{"formula": "CaPtAl4", "sg": "P21/m", "case": "In substituting for Al (4-fold site), 1 in 16", "xc": "WC", "density of states within about 0.4 eV of the Fermi energy [states/eV per atom]": 0.325}
{"formula": "Nb₅IrRh₄ intermetallic", "sg": "P4/mmm", "case": "(110) surface, t_film = 4.0 Å", "xc": "hybrid DFT (HSE06)", "remark": "doubtful: it includes the strain energy of another functional's geometry", "surface energy [J/m^2]": 2.59}
{"formula": "Ge₇SSe₅Te", "sg": "Cm", "xc": "hybrid DFT (HSE06)", "computed maximum gap around the Fermi energy [eV]": 0.444, "computed gap between the highest occupied and lowest unoccupied levels [eV]": 0.444}
{"formula": "Ca₂Ag intermetallic", "sg": "P6̄2m", "xc": "hybrid DFT (HSE06)", "remark": "doubtful: it includes the strain energy of another functional's geometry", "ΔHf [eV atom⁻¹]": -0.20}
{"formula": "Sc4FeCoSi2Ge2", "sg": "Cm", "xc": "DFT-PBEsol", "density of states within about 0.4 eV of the Fermi energy [states/eV per atom]": 0.659, "isotropic shear modulus μ (Hill approximation) [GPa]": 78.36, "Young's modulus (Voigt–Reuss–Hill average) [GPa]": 194.1, "highest Gamma-point phonon wavenumber of the calculated cell [1/cm]": 438.3, "energy of mixing ΔE_mix (reference states: Sc₂FeSiGe and Sc₂CoSiGe, both in space group C2/m) [meV/atom]": 0.134, "Hill-averaged Poisson ratio": 0.239}
{"formula": "aluminum manganese tungsten oxide Al₂MnWO₈", "sg": "Cmmm", "case": "neutral V_O (next to 1 Al, 1 Mn and 1 W), supercell of 48 atoms", "xc": "r2SCAN+rVV10", "total spin moment ms of the cell [μ_B]": 12, "maximum spin magnetic moment on a single atom [μ_B]": 3.261}
{"formula": "In3Ga3Se8", "sg": "R-3m", "xc": "DFT (r2SCAN)", "density of states within about 0.4 eV of the Fermi energy [states/eV per atom]": 0.266}
{"formula": "Sr₂Sb₂Te", "case": "thin film exposing the (101) face, thickness ≈ 12 Å, indices referred to the ordered cell", "xc": "DFT (r2SCAN)", "computed direct band gap [eV]": 0.268}
{"formula": "La₃Pd intermetallic", "case": "thin film exposing the (100) face, thickness of about 7 Å, with substitution of the outermost La by Y", "xc": "DFT-PBEsol", "mean NN distance [Å]": 2.834, "thickness t measured between outermost atomic centres [Å]": 6.138, "substituent–host nearest-neighbor distance in the film [Å]": 2.716}
{"formula": "rhombohedral BaTiO₃", "case": "Na_Ba, site fraction 1/9", "xc": "DFT (r2SCAN)", "maximum spin magnetic moment on a single atom [μ_B]": 0.046}
{"formula": "YCuSb2", "sg": "P4/nmm", "xc": "r2SCAN+rVV10", "density of states within about 0.2 eV of the Fermi energy [states/eV per atom]": 0.293}
{"formula": "yttrium nitride Y₃N₂", "sg": "R3̄m", "case": "(112̄0) surface, t_film = 3.5 Å", "xc": "r2SCAN+SOC", "remark": "doubtful: it includes the strain energy of another functional's geometry", "surface energy [J/m^2]": 1.01}
{"formula": "strontium lanthanum titanium oxide SrLaTi₂O₆", "sg": "Pmn2₁", "case": "neutral La_Sr, supercell of 40 atoms", "xc": "hybrid DFT (HSE06)", "density of states within about 0.4 eV of the Fermi energy [states/eV per atom]": 0.269}
{"formula": "HfAu2", "sg": "I4/mmm", "case": "neutral Au vacancy, 27-atom cell", "xc": "DFT (r2SCAN)", "density of states within about 0.4 eV of the Fermi energy [states/eV per atom]": 0.456}
{"formula": "CaPd4In2", "sg": "I4/mcm", "case": "(100) surface, 7.9 Å film", "xc": "DFT-PBEsol", "remark": "doubtful", "density of states within about 0.2 eV of the Fermi energy [states/eV per atom]": 0.481}
{"formula": "titanium zirconium molybdenum carbide Ti₂Zr₂MoC₅", "sg": "R3m", "case": "neutral V_C (site 3 of 5), vs. pure elements, 40 atoms/cell", "xc": "SG4", "remark": "doubtful: it includes the strain energy of another functional's geometry", "ΔEf [eV]": 0.95}
{"formula": "scandium silver selenide Sc₅AgSe₈", "sg": "I4̄m2", "case": "Lu_Sc (4-fold site), site fraction 1/10", "xc": "DFT (r2SCAN)", "ΔE_sub [eV]": -0.25}
{"formula": "strontium calcium hafnium antimonide Sr₃CaHf₄Sb₈", "sg": "R3̄m", "xc": "SCAN+rVV10", "remark": "doubtful: it includes the strain energy of another functional's geometry", "ΔHf [eV atom⁻¹]": -0.79}
{"formula": "ZrPt7Si2", "sg": "I4/mmm", "xc": "hybrid DFT (HSE06)", "computed bandgap [eV]": 0.00}
{"formula": "RuCuZn2", "case": "(110) film, about 8 Å thick", "xc": "DFT (r2SCAN)", "density of states within about 0.2 eV of the Fermi energy [states/eV per atom]": 0.479}
{"formula": "lithium titanium fluoride Li₂TiF₆", "sg": "P3̄1m", "case": "neutral V_F, supercell of 27 atoms", "xc": "hybrid DFT (HSE06)", "computed maximum gap around the Fermi energy [eV]": 5.440, "computed gap between the highest occupied and lowest unoccupied levels [eV]": 0.481, "total spin moment ms of the cell [μ_B]": 1, "maximum spin magnetic moment on a single atom [μ_B]": 0.720}
{"formula": "AgSn2Bi", "sg": "P21/m", "case": "(001) surface, 11.1 Å film", "xc": "WC", "surface energy [J/m^2]": 0.48}
{"formula": "MgPb₃S₃Se", "sg": "Cm", "xc": "DFT-PBEsol", "remark": "without LO-TO splitting", "highest optical phonon frequency at Γ [1/cm]": 237}
{"formula": "magnesium ruthenium germanide MgRu₂Ge₂", "sg": "I4/mmm", "case": "(100) surface, t_film = 6.3 Å", "xc": "DFT-PBEsol", "density of states within about 0.2 eV of the Fermi energy [states/eV per atom]": 0.553}